DFT results

At the PET-MAD-S 1.6 (machine-learned potential) level, La₃Zn₂ in I4/mmm shows a Voigt–Reuss–Hill shear modulus of 12.88 GPa, an E_VRH of 34.28 GPa, a C11 of 49.27 GPa, a C12 of 29.59 GPa, a C13 of 29.16 GPa and a C33 of 35.60 GPa.
At the SevenNet-l3i5 (machine-learned potential) level, MgAlGaO4 in Imma shows a Voigt–Reuss–Hill shear modulus of 81.45 GPa, an E_VRH of 210.9 GPa, an E_mix (ref. MgAl₂O₄ and MgGa₂O₄, both Fd-3m) of 9.145 meV/atom, a Poisson's ratio ν_H in the Hill approximation of 0.294, a polycrystalline longitudinal sound velocity of 8.089 km/s and a polycrystalline transverse sound velocity of 4.366 km/s.